Simulation summary

CoSn3 [I41/acd, no. 142] by r2SCAN meta-GGA → shear modulus G 47 GPa, elastic modulus (E) 110 GPa; vs experiment: CoSn3 (phase not stated): Young's modulus = 98 GPa
Al5Mn3 [I-42d, no. 122] by r2SCAN meta-GGA → shear modulus G 81 GPa, elastic modulus (E) 189 GPa
Be4Si2BPN8 [P1] by r2SCAN meta-GGA → shear modulus G 205 GPa, elastic modulus (E) 482 GPa
N6Zr5 [Cmcm, no. 63] by r2SCAN meta-GGA → shear modulus G 111 GPa, elastic modulus (E) 288 GPa
CoHf4Pd5Sn4 [P-42m, no. 111] by GGA-PBEsol → shear modulus G 44 GPa, elastic modulus (E) 121 GPa
Ti2NbMo [Imm2] by r2SCAN meta-GGA → shear modulus G 51 GPa, elastic modulus (E) 137 GPa
CoTaO4 [I41md] by r2SCAN+U → shear modulus G 104 GPa, elastic modulus (E) 269 GPa
La-438 [I4/mmm, no. 139] by r2SCAN+U → shear modulus G 60 GPa, elastic modulus (E) 159 GPa
vanadium(II) phosphate [P4332, no. 212] by r2SCAN+U → shear modulus G 91 GPa, elastic modulus (E) 227 GPa
HfKTe4TiTl [P2/m, no. 10] by r2SCAN meta-GGA → shear modulus G 20 GPa, elastic modulus (E) 51 GPa
BiNbTa6 [Pm-3, no. 200] by r2SCAN meta-GGA → shear modulus G 88.8 GPa, elastic modulus (E) 230 GPa
Li8Ti9C79 [Cmmm] by r2SCAN meta-GGA → shear modulus G 101 GPa, elastic modulus (E) 242 GPa
LiBeBi [P63mc] by r2SCAN+rVV10 → shear modulus G 42 GPa, elastic modulus (E) 99 GPa
Cs2H3O8PSe [P21/c, no. 14] by r2SCAN meta-GGA → shear modulus G 7 GPa, elastic modulus (E) 19 GPa
B1 manganous oxide by r2SCAN+U → shear modulus G 68 GPa, elastic modulus (E) 179 GPa; vs experiment: shear modulus = 67.6 GPa (350 K), Young's modulus = 173 GPa (cubic, polycrystal, 293 K)
CuAu-ordered Ga2SbAs [P-4m2] by r2SCAN+rVV10 → shear modulus G 40 GPa, elastic modulus (E) 99 GPa
Ga3InN4 [Pmn21, no. 31] by r2SCAN meta-GGA → shear modulus G 95 GPa, elastic modulus (E) 242 GPa
GaO2Sn [R-3m, no. 166] by r2SCAN meta-GGA → shear modulus G 62 GPa, elastic modulus (E) 163 GPa
F3HMg4MnO17P4V3 [P1, no. 1] by r2SCAN+U → shear modulus G 39 GPa, elastic modulus (E) 101 GPa
BeTi [Pm-3m, no. 221] by r2SCAN meta-GGA → shear modulus G 82.9 GPa, elastic modulus (E) 205 GPa
Hg5NiPd6 [P4/nmm, no. 129] by r2SCAN meta-GGA → shear modulus G 38 GPa, elastic modulus (E) 105 GPa
F4MnV [Cmmm, no. 65] by r2SCAN+U → shear modulus G 30 GPa, elastic modulus (E) 83 GPa
O8SiTi3 [Pnn2, no. 34] by r2SCAN+U → shear modulus G 108 GPa, elastic modulus (E) 281 GPa
F2Mo5O14 [Cm, no. 8] by r2SCAN+rVV10 → shear modulus G 46 GPa, elastic modulus (E) 110 GPa
Al2MoTi3 [P4/mmm, no. 123] by r2SCAN meta-GGA → shear modulus G 56.4 GPa, elastic modulus (E) 148 GPa
Cs2FI [P4/nmm, no. 129] by r2SCAN meta-GGA → shear modulus G 5 GPa, elastic modulus (E) 13 GPa
zirconium(IV) telluride [P63/mmc, no. 194] by r2SCAN+rVV10 → shear modulus G 14 GPa, elastic modulus (E) 36 GPa
bismuth sesquioxide [P3, no. 143] by r2SCAN meta-GGA → shear modulus G 9 GPa, elastic modulus (E) 22 GPa; vs experiment: Bi2O3 (β (tetragonal)): Young's modulus = 90 GPa (490 nm film on fused quartz, (021) oriented, nanoindentation)
LaPd5 [P6/mmm] by r2SCAN meta-GGA → shear modulus G 46 GPa, elastic modulus (E) 125 GPa
AlCu4LiO8 [F-43m, no. 216] by r2SCAN+U → shear modulus G 76 GPa, elastic modulus (E) 198 GPa
Mg2PdPt [P4/mmm] by r2SCAN meta-GGA → shear modulus G 57 GPa, elastic modulus (E) 149 GPa
AgLi12O29Si6Ti5 [Cmm2, no. 35] by r2SCAN meta-GGA → shear modulus G 60 GPa, elastic modulus (E) 152 GPa